First-principles data

According to r2SCAN+D3(BJ), trigonal Ga<sub>6</sub>Al<sub>2</sub>TeSe<sub>7</sub> in #156 (at 4 GPa) has a calculated bandgap of 0.49 eV.
According to DFT (PBE), Y2CuGa8 in P4/mmm has a calculated bandgap of 0.00 eV.
At the GW (G0W0@PBEsol) level, GaAlN2 in P3m1 (+1% uniaxial strain along [11-20]) shows a calculated bandgap of 4.25 eV.
According to DFT (PBEsol), Pt2Mo-type VNi2 in Immm (+1.5% biaxial strain in the (010) plane, other dimensions held) has a calculated bandgap of 0.00 eV.
At the DFT (PBEsol) level, marcasite-type RuP2 in Pnnm (+2% uniaxial strain along [100]) shows a calculated bandgap of 0.31 eV. Experimentally, unstrained RuP2 (Pnnm) has an optical gap of 0.8 eV (298 K).
According to DFT (PBE), tetragonal intermetallic MgIn<sub>3</sub> in #139 has a calculated bandgap of 0.00 eV.
At the HSE06@PBE level, tetragonal ordered Ba<sub>0.5</sub>Ca<sub>0.5</sub>F<sub>2</sub> in #123 (+1% biaxial strain in the (001) plane) shows a calculated bandgap of 8.31 eV.
According to MS2, monoclinic gallium aluminum antimonide (Ga<sub>2</sub>AlSb<sub>3</sub>) in #6 (+2% uniaxial strain along [001]) has a calculated bandgap of 0.48 eV.
According to optB88-vdW, monoclinic Ni<sub>2</sub>ZrGeN<sub>4</sub> in #8 has a calculated bandgap of 0.00 eV.
At the HSEsol level, orthorhombic Mg<sub>2</sub>CrSeO<sub>8</sub> in #38 shows a calculated bandgap of 3.82 eV.
According to rSCAN, rhombohedral TiSi<sub>6</sub>C<sub>7</sub> in #160 (+0.75% uniaxial strain along [0001]) has a calculated bandgap of 1.03 eV.
At the HSE06@PBE level, tetragonal HfZrN<sub>2</sub>F<sub>2</sub> in #115 shows a calculated bandgap of 5.10 eV.